Compound  Case  Method  Remark  Electric quadrupole coupling constant C_Q of the O-17 nucleus [MHz]
amorphous InGaZnO4 (cooled at 270 K/ps)  O atom (bonded to 1 In and 3 Zn; 2.87 Å from the defect) at interstitial H (charge -1; as H on metal; nearest metals Zn at 1.6 Å, In at 1.8 Å, Ga at 2.5 Å, Zn at 3.0 Å and In at 3.2 Å)  HSE06 on r2SCAN geometries  such values missed their lab check; a learned potential made the glass; usually not the lowest form at this charge  1.42